Computed values

Compound; System; Theory; Isotropic ¹⁷O hyperfine coupling a [MHz]; Axial ¹⁷O hyperfine coupling b (A∥ = a + 2b) [MHz]; Quadrupole coupling eQVzz/h of ¹⁷O [MHz]; Net spin on the atom (in its Voronoi cell) [electrons]
m-HfO2; complex formed by a Li interstitial defect and Ti replacing Hf, charge 0, spin 1/2, about C1 symmetry, nucleus: O with 1 Li at 2.07 Å, 3 Hf at 2.17 to 2.25 Å and 1 Ti at 2.24 Å, 2.24 Å from the atom with the most spin; PBEsol on HSE06 geometries; 2.48; -2.04; 0.84; 0.013